First-principles data

When LuSc3Ru6Ni2 in R3m is calculated with DFT-PBEsol, the density of states within about 0.4 eV of the Fermi energy is 0.848 states/eV per atom.
When TaMnNi6 intermetallic in P4/mmm is calculated with DFT-HSE06, the calculated energy band gap is 0.0 eV.
When NbFe2Pd8 intermetallic in C2/m is calculated with PET-OMat-S (machine-learned potential), the lowest q = 0 optical phonon frequency ν_opt (minus sign if imaginary) is 88.73 cm^-1.
When SrGeH6 in Fm-3m is calculated with PBEsol+D3(BJ)-ATM (remark: doubtful), the orientationally averaged effective hole mass (harmonic average) is 0.783 m_0.
When Al7NP6 in I-4m2 is calculated with PET-MAD-S 1.6+D3(BJ) (machine-learned potential), the modulus of rigidity (Hill average) is 54.93 GPa, the Hill-averaged Young's modulus is 137.6 GPa, the c11 is 175.4 GPa, the c12 is 35.83 GPa, the c13 is 69.25 GPa and the c33 is 133.0 GPa.
When InGa3BAs5 in R3m (P = 2 GPa) is calculated with mBEEF, the volume per atom is 22 Å³ per atom.
When WZnO2 (tungsten zinc oxide) in R-3m is calculated with DFT-HSE06, the calculated energy band gap is 0.0 eV.
When Cd3Y4Fe2 in P2/m is calculated with DFT-HSE06 (remark: doubtful: it relaxed to a cell whose proportions differ from the given one's by over 8%), the calculated energy band gap is 0.0 eV.